[PBEsol] CoNiSi4 (space group R-3m, no. 166), (11-20) surface, 5.7 Å film: work function = 4.94 eV
[PBE] AuCdSn2, (10-10)-oriented slab, about 12 Å thick (on the ordered crystal's own axes), with Si for the outermost Sn: work function = 4.41 eV
[PBEsol] TiCrP (space group P-62m, no. 189), (10-10) surface, 16.5 Å film (remark: doubtful): work function = 4.11 eV
[PBE] Fe3Co2Ni (space group P4/mmm, no. 123), (110) surface, 6.1 Å film: work function = 4.83 eV
[revPBE] WP2 (space group Cmc21, no. 36), (010) surface, 22.3 Å film: work function = 4.80 eV
[PBE] Fe3C, (100)-oriented slab, about 8 Å thick: work function = 4.13 eV
[LDA] YVAs4 (space group Pmn21, no. 31), (100) surface, 7.1 Å film: work function = 4.41 eV
[LDA] rhombohedral Bi (space group R-3m, no. 166), (11-20) surface, 13.7 Å film: work function = 4.34 eV; vs experiment: Bi (R-3m): work function = 4.4 eV (average over several experimental determinations)
[PBE] L12 ZrIr3 (space group Pm-3m, no. 221), (111) surface, 9.2 Å film: work function = 4.74 eV
[PW91] CaZrCo4Si4 (space group C2/m, no. 12), (010) surface, 7.6 Å film: work function = 3.97 eV
[PBEsol] LiOsO3 (space group R-3c, no. 167), (11-20) surface, 10.2 Å film: work function = 5.24 eV
[PBEsol+D3(BJ)] Na3Bi, (10-10)-oriented slab, about 9 Å thick: work function = 3.11 eV